{"formula": "FrPtClF5", "sg": "Cm", "xc": "PBEsol", "ρ [g/cm^3]": 5.385, "average nearest-neighbour interatomic distance [Å]": 2.108, "a [Å]": 9.557, "cell parameter along the c axis [Å]": 6.700, "conventional-cell β [degrees]": 121.7, "mean nearest-neighbour (NN) separation for fluorine [Å]": 1.915}
{"formula": "ordered Ba0.5Ca0.5As", "sg": "No. 187", "xc": "HSE06", "computed band gap Eg [eV]": 0.54}
{"formula": "Bi2InTl3Ba4As2", "sg": "No. 8", "xc": "PBEsol", "compression modulus [GPa]": 32}
{"formula": "ZrMo2N", "sg": "No. 65", "xc": "PBEsol", "electronic density of states near the Fermi level (within about 0.2 eV) [states/eV per atom]": 0.840, "Fermi velocity averaged over the Fermi surface [10⁵ m/s]": 3.319}